Computed values

| Compound | System | Functional | Remark | Energy of the molecule beside the bond before it reacts (relative to the free gas and the empty glass) [eV] |
|---|---|---|---|---|
| amorphous SiO2 (OH/Si = 1/6, modeled as Si36O75H6) | reaction Si-O + HBr → Si-Br + H-O of one molecule with one Si-O bond, one bond selected for low ETS, r = 1.63 Å, CN(attacked Si) = 4 O, CN(leaving O) = 2 Si, θ(Si–O–Si) = 136° | r2SCAN on r2SCAN+rVV10 geometries | not checked against measurements; the glass is a bond-switching model | 0.07 |
| amorphous SrTiO3 | reaction Sr-O + H2 → Sr-H + H-O of one molecule with one Sr-O bond, at one 2.54 Å bond picked for a low transition state, with the attacked Sr bonded to 7 O, and the leaving O to 1 Ti and 3 Sr at angles of 100°, 104° and 146° to the bond | r2SCAN on r2SCAN+rVV10 geometries | not checked against measurements; a learned potential made the glass; other bonds change too; the search is unsure in glasses with a metal | 0.14 |
| amorphous phase of Zn2SiO4 | reaction Zn-O + HF → Zn-F + H-O of one molecule with one Zn-O bond, reaction at one typical 2.05 Å bond, where the attacked Zn has 4 O ligands and the departing O binds 1 Si and 2 Zn at 104° and 116° to that bond | PBE0-D3(BJ) on r2SCAN+rVV10 geometries | not checked against measurements; a learned potential made the glass; the search is unsure in glasses with a metal | -0.13 |
| amorphous LaAlO3 | reaction Al-O + CH3OH → Al-OCH3 + H-O of one molecule with one Al-O bond, at one 1.81 Å bond picked as typical, with the attacked Al bonded to 4 O, and the leaving O to 2 Al and 2 La at angles of 94°, 97° and 158° to the bond | r2SCAN+rVV10 | not checked against measurements; a learned potential made the glass; other bonds change too; the search is unsure in glasses with a metal | 1.86 |